First-principles data

r²SCAN+rVV10 run on hydroxylated α-cristobalite SiO2(101) (single silanols, 4.9 OH/nm²), band of the antisymmetric deformation of CH3 bonded to Si (6 modes per cell) at the reacting site before the step O-SiMe3* + AlCl3 → O-AlCl2* + SiMe3Cl (earlier: SiMe3(NMe2) binds at O-H and loses NMe2 as HNMe2), 1.6 nm² cell (remark: not checked against measurements) finished: integrated IR absorption intensity per cell, polarised along the surface normal = 10 km/mol
r²SCAN+rVV10 run on hydroxylated α-Al2O3(0001), with 15.3 bridging OH per nm², band of the umbrella of CH3 bonded to C (one mode per cell) at the reacting site after the step O-SiMe3* + ZnEt2 → O-ZnEt* + SiMe3Et (earlier: SiMe3(NMe2) binds at O-H and loses NMe2 as HNMe2), 1.4 nm² cell (remark: not checked against measurements; the product may have lower forms) finished: integrated IR absorption intensity per cell, polarised along the surface normal = 1.0 km/mol
DFT (PBEsol) run on β-Si3N4(10-10) surface terminated with 4.5 NH2 and 4.5 NH per nm², band of the rock of NH2 bonded to Si (2 modes per cell) at the reacting site before the step N-H* + SiMe3(NMe2) → N-SiMe3* + HNMe2, 1.3 nm² cell (remark: not checked against measurements) finished: integrated IR absorption intensity per cell, polarised along the surface normal = 0.6 km/mol
rev-vdW-DF2 run on bare a-InGaZnO4, band of the rock of CH3 bonded to Al (mixed with the rock of CH3 bonded to Ga; the highest in wavenumber of 4 such; one mode per cell) at the reacting site before the step AlMe2* → AlMe* + Me* (earlier: AlMe3 monomer dissociates at its bond to Me), 1.2 nm² cell (remark: not checked against measurements; one small patch, and a learned potential made the glass) finished: integrated IR absorption intensity per cell, polarised along the surface normal = 8.3 km/mol
DFT (PBEsol) run on otherwise H-covered Si(110), band of the Si-H stretch of SiH bonded to Ge and two Si (one mode per cell) beside the reacting site before the step B2H6(g) → BH3* + BH3(g) (at two bonded surface atoms (bare Ge and bare Ge)), 1.3 nm² cell (remark: not checked against measurements; rough, from few k-points) finished: integrated IR absorption intensity per cell, summed over both in-plane polarisations = 60 km/mol
DFT (PBEsol) run on bare Ir(111) surface, band of the umbrella of CH3 bonded to Ir (one mode per cell) at the reacting site after the step SiMe3* → SiMe2* + Me* (earlier: SiMe3(NMe2) dissociates at its bond to NMe2), 1.0 nm² cell (remark: not checked against measurements; the product may have lower forms) finished: integrated IR absorption intensity per cell, polarised along the surface normal = 0.4 km/mol
rev-vdW-DF2 run on bare Ru(0001), band of the symmetric W-F stretch of F bonded to W (one mode per cell) at the reacting site before the step WF4* → WF3* + F* (earlier: WF6 dissociates at its bond to F, then the fragment gives F to the face), 1.0 nm² cell (remark: not checked against measurements) finished: integrated IR absorption intensity per cell, polarised along the surface normal = 56 km/mol
DFT (PBEsol) run on amorphous HfO2 surface with 6.7 OH groups per nm², band of the bend of OH bonded to two Hf (the highest in wavenumber of 7 such; one mode per cell) at the reacting site after the step O-HfCl3* + H2O → O-HfCl2(OH)* + HCl (earlier: HfCl4 binds at O-H and loses Cl as HCl), 1.2 nm² cell (remark: not checked against measurements; one small patch, and a learned potential made the glass; the product may have lower forms) finished: integrated IR absorption intensity per cell, polarised along the surface normal = 2.3 km/mol
r²SCAN+rVV10 run on H-terminated Ge(110) (apart from the reaction site), band of the bend of GeH bonded to four Ge (2 modes per cell) at the reacting site after the step GeH3* → GeH* + H2(g) (at two bonded surface atoms (Ge-GeH3 and Ge-H)), 1.4 nm² cell (remark: not checked against measurements; the product may have lower forms) finished: integrated IR absorption intensity per cell, polarised along the surface normal = 0.6 km/mol
r²SCAN+rVV10 run on AlN(0001), with OH on three in four of the top Al atoms and H2O on the rest, band of the Al-O stretch of OH bonded to Al (mixed with the bend of OH bonded to Al; motion of the slab's own bonds; the higher in wavenumber of 2 such; 2 modes per cell), 1.0 nm² cell (remark: not checked against measurements; the slab has an unscreened polarization field; noisy force constants) finished: integrated IR absorption intensity per cell, polarised along the surface normal = 280 km/mol
r²SCAN+rVV10 run on bare Mo(110) surface, band of the umbrella of CH3 bonded to C (one mode per cell) at the reacting site after the step Pt(MeCp)Me3 → Pt(MeCp)Me2* + Me*, 1.1 nm² cell (remark: not checked against measurements; other bonds also changed, which the equation doesn't show; the product may have lower forms) finished: integrated IR absorption intensity per cell, polarised along the surface normal = 0.4 km/mol